Calculated properties

According to PBE0-D3(BJ), the gas-phase reaction NiCl2 + H2 → NiHCl + HCl (remark: not checked against measurements) has a reaction enthalpy at 298 K of 135.6 kJ/mol and a reaction entropy at 298 K and 1 bar of 40 J/(mol K).
According to r²SCAN-D4//PBE0-D3(BJ), the gas-phase reaction VI4 + H2O → VI3(OH) + HI (remark: not checked against measurements; the barrier from the reactants' complex may be much higher) has an activation enthalpy at 298 K (one step, from separated reactants) of 33.8 kJ/mol.
At the a collision-limit estimate on PBE0-D3(BJ) level, the gas-phase reaction Si(GeH3)(OMe)3 → Si(OMe)3 + GeH3 (remark: not checked against measurements) shows a log10 of an upper bound on the high-pressure rate constant in s⁻¹ (200 °C) of -16.2, a log10 of an upper bound on the high-pressure rate constant in s⁻¹ (300 °C) of -10.2 and a log10 of an upper bound on the high-pressure rate constant in s⁻¹ (400 °C) of -6.0.
According to ωB97M-V//ωB97X-D3(BJ), gaseous CH2FBr (name: bromofluoromethane) has a vertical ionization energy of 10.84 eV and an adiabatic ionization energy of 10.69 eV.